Calculated properties

[optB88-vdW//rev-vdW-DF2] CH4* → CH3* + H* step on an Mo(321) surface pre-dosed with 7.2 CH3 per nm², 1.11 nm² cell (remark: not checked against measurements; the search may have missed a lower arrangement of the layer): reaction energy with each species adsorbed separately = -0.27 eV
[HSE06+D3(BJ)] an O vacancy near the interface of amorphous SiO2 on monolayer MoS2, 6.5 Å into the amorphous SiO2 from interface 2, at a site bonded to 2 Si (remark: one site in one model; one charge is only metastable; a nearby site is lower; a lower state of another sort isn't counted; not converged with the cell's size; this method missed its lab check; includes rebonding): mass-weighted structural difference between the equilibrium geometries in charge states +1 and 0 = 17.1 amu^½ Å
[transition-state theory with Eckart tunneling on PW6B95-D3(BJ)//ωB97X-D3(BJ)] reaction of MoF5 with SiH2Cl2 to form Mo(SiHCl2)F4 and HF in the gas phase (remark: not checked against measurements): log10 of the high-pressure-limit rate constant (cm³ molecule⁻¹ s⁻¹) at 100 °C = -34.3, log10 of the high-pressure-limit rate constant (cm³ molecule⁻¹ s⁻¹) at 200 °C = -30.2, log10 of the high-pressure-limit rate constant (cm³ molecule⁻¹ s⁻¹) at 300 °C = -27.5, log10 of the high-pressure-limit rate constant (cm³ molecule⁻¹ s⁻¹) at 400 °C = -25.5
[r²SCAN-D4/SMD//B3LYP-D4] Si–N bond cleavage by aqueous H2PO4⁻ in the silicon nitride cluster model Si(NH2)F2-N(SiH3)2, 3 further explicit waters, etchant at 1 mol/L, associative path (remark: this method missed its lab check; in ωB97M-V/SMD it lies below a neighboring minimum, so is no barrier from that side): Gibbs free energy of the fourth transition state (H transfer) relative to the separated reactants at 25 °C = -43.8 kJ/mol
[LC-ωPBE-D3(BJ)/SMD//B3LYP-D4] aqueous Si–O hydrolysis (cluster: Si(OSiH3)3-OH, model for: SiO2, reagent: H2O, assisting species: NH3), 3 further explicit waters, etchant at 1 mol/L, associative path (remark: this method missed its lab check; a structure keeps a stray imaginary mode): ΔG(INT3, adduct) vs. separated reactants at 25 °C = 47.8 kJ/mol
[r²SCAN on r²SCAN+rVV10 geometries] free-standing slab model of the anatase (I41/amd) TiO2 (101) surface containing 6 cation layers, 2×1 cell, bare, doped with 2 Al for Ti and 1 O vacancy per 39 Å² cell, dopants in the middle layers (remark: not checked against measurements): solution energy (taking up corundum and giving off rutile TiO2) = 0.844 eV per Al, abs. change in face-to-face E_vac offset (doped vs. undoped) = 0.17 eV
[r²SCAN+rVV10] vitreous GeSe2, reaction Se-Se + HCl → Se-Cl + H-Se of one molecule with one Se-Se bond, at one 2.4 Å bond picked for a low transition state, with the attacked Se bonded to 1 Ge and 1 Se, and the leaving Se to 1 Ge and 1 Se at an angle of 94° to the bond, at the transition state (remark: a learned potential made the glass; the highest of 2 saddles): d(Se_attacked–Se_leaving) = 3.71 Å, Se–Cl_mol distance at the attacked Se = 2.77 Å, interatomic distance between the reacting molecule's Cl and the migrating H = 3.75 Å, internuclear distance r from the migrating H to the leaving-group Se = 1.48 Å
[PBEsol on HSE06 geometries] monoclinic zirconium oxide in P2_1/c, substitutional Sr impurity at the Zr site complexed with an O vacancy defect, charge +1, spin 1/2, on the O site with 3 Zr at a mean 2.09 Å, about C1 symmetry, nucleus: Zr with 7 O at 2.02 to 2.38 Å, 2.34 Å from the atom with the most spin (remark: this charge is never the stable one): ⁹¹Zr quadrupole coupling constant C_Q = -35.1 MHz, atomic spin population (Voronoi partitioning) = -0.008 electrons
[r²SCAN+rVV10] clean hexagonal La2O3(0001), etch step CHF3(g) → CHF2 (on 1 La and 1 O) + F (on 3 La), with the surface's La-O formed (CHF3 breaking its C-F bond), 1.20 nm² cell (remark: not checked against measurements; a lower path may exist): activation barrier relative to the adsorbed reactants = 2.12 eV, E(TS) − E(separated reactants) = 1.73 eV, ΔE‡_rev = 3.77 eV, overall reaction barrier, taken as the greatest climb from any state to one after it = 2.12 eV
[r²SCAN] non-crystalline In-Zn oxide of metal composition In:Zn = 1:2, O atom (bonded to 3 In; 3.70 Å from the defect) at an O vacancy (charge 0; the missing O was bonded to 2 In and 2 Zn; nearest metals In at 1.8 Å, Zn at 1.8 Å, Zn at 2.5 Å, In at 2.7 Å and Zn at 3.1 Å) (remark: not checked against measurements; a learned potential made the glass; with the core hole its sign may differ): initial-state O 1s binding energy relative to the average for oxygen in the defect-free film = -0.49 eV, defect-induced initial-state shift in the O 1s binding energy of the same atom = -0.01 eV
[r²SCAN] Ta substituting for Cu at the (211) twin boundary in θ-CuAl2, most stable site, one solute atom per 0.74 nm² (remark: a lower, rearranged form isn't counted): distance between the tantalum solute and its closest copper neighbor = 2.49 Å, distance between the tantalum solute and its closest aluminum neighbor = 2.57 Å, V_Vor(Ta solute) = 14.2 Å^3
[r²SCAN molecular dynamics] chlorinated monoclinic HfO2(-111) with 2.3 terminal and 6.9 bridging Cl per nm², recoil ejection of O from the surface, kick along the outward normal to the O atom, which has 3 O-Hf bonds to the surface and lies 2.20 Å below the highest atom, 1.31 nm² cell at 0 K (remark: not checked against measurements; it passes close to another atom): critical recoil energy = 10.9 eV, threshold recoil energy divided by the unrelaxed removal energy = 1.18
[PBEsol (partly with r²SCAN force constants) + T-matrix] ZnInGaO4 in R3m, Be on Ga's site, ordered model, charge -1 (remark: not checked against measurements; the defect's scattering is probably a little low; a charged defect's resonance can depend on the cell's size; the real, disordered material conducts heat much less well): ν_res, lowest resonant scattering frequency of phonons, sharp or broad, from phase shifts = 3.7 THz
[a mean-field microkinetic model on rev-vdW-DF2 (worse than guessing on published processes)] thermal ALD of Ni on Ni(111) from Ni(Me-amd)2, then chd, doses: 10 Pa for 2 s then 100 Pa for 10 s, with 5 s purges, Me-amd: N,N'-dimethylacetamidinate, chd: 1,3-cyclohexadiene (remark: this model missed its lab check; the model has no sink for the precursor's carbon, so any that stays limits growth; no growth of Ni, with solid C favoured; that may be false, as this functional puts deposition too far uphill): net Ni atom uptake per ALD cycle at 200 °C = 0.00 atoms/nm²
[LC-ωPBE-D3(BJ)/SMD//B3LYP-D4] H3PO4-induced splitting of Zr(OH)3-OZr(OH)3 (ZrO2 model cluster) at its Zr–O bond under aqueous conditions, 2 further explicit waters, etchant at 1 mol/L, an alternative to the lowest path found, a path on which the metal first binds the new group (remark: this method missed its lab check; the metal has fewer neighbors than in many solids, so may react far more easily than its film; the metal may hold too few waters; ωB97M-V's barriers on metals are below measured ones; forms with a further bridge, which can be much lower, were left out): maximum Gibbs energy rise from the reactants or any minimum to a later transition state at 25 °C = 58.5 kJ/mol
[r²SCAN with half a core hole] amorphous 3:1:1 indium-gallium-zinc oxide, O atom (neighbours Ga at 1.86 Å (which has 4 O), In at 2.06 Å (4 O), In at 2.18 Å (6 O)), defect-free, quenched sample 5, 1 eV broadening, energy scale calibrated to ZnO's measured peak (remark: such values missed their lab check; a learned potential made the glass): O K-edge absorption threshold (taken at a cross-section of 0.25 Mb) = 531.54 eV, normalized first moment of the O K-edge XAS spectrum over 528–548 eV = 538.49 eV, O K-edge absorption peak energy (single peak) = 537.8 eV
[r²SCAN] Si (silicon), substitutional Zn atom complexed with interstitial F, net spin 2 μB at charge +1 and 1 μB at charge 0 (remark: the spin is unsure; one charge would lose its carrier to a band; this method missed its lab check): (+1/0) donor level above the valence band = -0.10 eV, (+1/0) donor level below the conduction band = 0.88 eV
[LAK on r²SCAN geometries] non-crystalline Ga-Zn oxide of metal composition Ga:Zn = 5:1, Ga atom (with a share of the trapped electrons; neighbours O at 1.85, 1.89 and 1.92 Å; nearest metal Ga at 2.49 Å; 1.52 Å from the defect) at an O vacancy (charge 0; the missing O was bonded to 3 Ga; nearest metals Ga at 1.5 Å, Ga at 1.5 Å, Ga at 2.0 Å, Ga at 3.2 Å and Zn at 3.3 Å) (remark: such values missed their lab check; a learned potential made the glass; the sign means little, as η is near 1): NQCC C_Q for Ga-71 = -18.4 MHz, electric-field-gradient (EFG) asymmetry η = 0.94
[harmonic transition-state theory on optB88-vdW//rev-vdW-DF2] the reaction Ru(cymene)(tmm)* → Ru(cyclo[C(CH(CH3)2)CHCHC(CH2)CHCH])(tmm)* + H* on Ru(0001) precovered with 7.5 O per nm², 1.59 nm² cell, cymene: p-cymene, tmm: trimethylenemethane (remark: the same calculation in rev-vdW-DF2 missed its lab check on clean surfaces' barriers; the barrier may be too high, as the path starts above the reactants' lowest state; any barrier to entering the layer is left out; may be too fast, as any rise to the separated fragments isn't counted): log10(reaction probability per collision from the gas) at 300 °C, site blocking by the layer ignored = 0.0
[PBEsol on HSE06 geometries] bixbyite In2O3 in Ia-3, Sn on In's site next to Zn on In's site, charge +1, spin 1/2, on the In site with 6 O at a mean 2.19 Å and the In site with 6 O at a mean 2.19 Å, about C1 symmetry, nucleus: In with 6 O at 2.15 to 2.19 Å, 2.17 Å from the atom with the most spin (remark: a lower, rearranged state exists): NQCC of ¹¹⁵In = -95.5 MHz, atomic spin population (Voronoi partitioning) = -0.007 electrons
[r²SCAN-D4//ωB97X-D3(BJ)] gas-phase reaction RhHCl2 + H2 → RhH2Cl + HCl (remark: the same calculation in ωB97M-V missed its lab check on transition metals' reaction enthalpies): heat of reaction ΔH at 298 K = 43.4 kJ/mol
[HSE06] O-vacancy defect near the interface of an amorphous Al2O3 film on amorphous In3GaZn2O8, 1.3 Å into the amorphous Al2O3 from interface 1 (remark: one site in one model; one charge is only metastable; the defect moves or rebonds away from this site; a lower state of another sort isn't counted; a lower structure may be missing; this method missed its lab check): (+2/+1) charge transition level above the VBM of amorphous In3GaZn2O8 = 4.02 eV, (+2/0) charge transition level above the VBM of amorphous In3GaZn2O8 = 3.37 eV
[HSE06-D3(BJ) on r²SCAN+rVV10 geometries] a bilayer of GaSe-type Ga2SeTe (Te-Ga-Ga-Se from the bottom) on GaSe-type Ga2SeTe (Se-Ga-Ga-Te from the bottom) in AbbA AbbA stacking, sites lettered from the bottom, anions in capitals (remark: not checked against measurements; sensitive to the layer spacing, which this method didn't relax): sliding energy measured from the AbbA BccB registry = 135.59 meV per unit cell
[r²SCAN ΔSCF on r²SCAN+rVV10 geometries] a-Al2O3 (7.2 OH/nm²), surface Al atom (bonded to 5 O, and to O of the adsorbate; 1.9 Å below the adsorbate-free surface's top heavy atom) beside intact adsorbed Si(OEt)4, coverage 0.45 per nm² (remark: its lab check passed, but had no case like this; one small patch, and a learned potential made the glass; the surface is metastable, as it has a lower form; its calibration, in a metal, may not carry over): Al 2p3/2 core-level binding energy (CLBE, from the surface's pre-adsorption vacuum level, aligned to one measured peak) = 79.96 eV
[r²SCAN+rVV10//rev-vdW-DF2] decomposition of SiHCl3* into SiCl3* and H* over Si-terminated C54 TiSi2(111) with CH3 preadsorbed at 8.8 × 10¹⁴ cm⁻², 1.36 nm² cell (remark: the same calculation in rev-vdW-DF2 missed its lab check on clean surfaces' barriers; the surface itself rearranges; the barrier may be too high, as the path starts above the reactants' lowest state; the layer rearranges into a higher form than its reference, and a lower one may exist; may include a further rebuilding of the surface; a lower path, on which other bonds change too, may exist; the barrier may be too low, as DFT didn't follow the whole path): barrier height from the adsorbed reactant to the transition state = 1.80 eV
[optB88-vdW//rev-vdW-DF2] SiH2Cl adsorbed on Co/Si-terminated CoSi(100) precovered with 2.6 acac per nm², 1.56 nm² cell, acac: acetylacetonate (remark: the same calculation in rev-vdW-DF2 missed its lab check on clean surfaces): energy of formation from SiH4(g), HCl(g) and H2(g) = -1.57 eV
[optB86b-vdW on r²SCAN geometries] NbN in P-6m2, In on Nb's site, rich limits set by the pure elements or spontaneous vacancies, ignoring other compounds (remark: not checked against measurements): In impurity formation energy in the Nb-rich limit, referenced to bulk In = 5.11 eV, In impurity formation energy in the N-rich limit, referenced to bulk In = 2.44 eV
[CCSD(T) with a fixed core hole on r²SCAN+rVV10 geometries] gaseous 2,2,2-trifluoroethanol (CF3CH2OH), F atom (bonded to C; one of 3 alike), isolated molecule: F 1s binding energy shift relative to F bonded to H in gas-phase HF = 0.04 eV
[r²SCAN+rVV10] α-cristobalite SiO2(101) at a hydroxyl coverage of 4.9 nm⁻² (one OH per silanol Si), reaction O-H* + BCl3 + pyridine → O-BCl2* + pyridine·HCl (first ligand exchange), 1.63 nm² cell (remark: not checked against measurements): ΔE_coads, both molecules before reaction, negative if bound = -2.28 eV, ΔE from infinitely separated reactants to infinitely separated products = -1.17 eV, ΔE (separated reactants → adsorbed products, before desorption) = -2.62 eV, desorption energy E_des of the gaseous product = 1.45 eV
[harmonic transition-state theory on r²SCAN+rVV10//rev-vdW-DF2] reaction step RuCl4* + Al(N(CH3)2)3* → RuCl3* + Al(N(CH3)2)3Cl* on RuAl(110) with both Al and Ru in the terminating layer (remark: the same calculation in rev-vdW-DF2 missed its lab check on barriers; the slab's lower magnetic state isn't used; further bonds break past the saddle): log10 of the forward rate constant in s⁻¹ at 200 °C, per site at unit coverages = 0.5, log10 of the forward rate constant in s⁻¹ at 300 °C, per site at unit coverages = 2.9, log10 of the forward rate constant in s⁻¹ at 400 °C, per site at unit coverages = 4.5, common logarithm of the rate constant of the back reaction in s⁻¹ per site, at 300 °C and unit coverages = 8.5
[ωB97X-D3(BJ)] reactant-side complex (gas-phase protolysis, NbCl5 + CH3SH → Nb(CH3S)Cl4 + HCl), singlet: H–Cl distance (bond formed in the reaction) = 2.89 Å, hydrogen-chlorine bond order from Mayer analysis for the bond that the reaction forms = 0.00
[HSE06] near-interface Al_Zr in an a-ZrO2/a-Al2O3 stack, 1.3 Å into the amorphous ZrO2 from interface 1, at a site bonded to 7 O (remark: one site in one model; this method missed its lab check): isotropic 17O hyperfine parameter at the most spin-polarized atom in charge state 0 = -106.0 MHz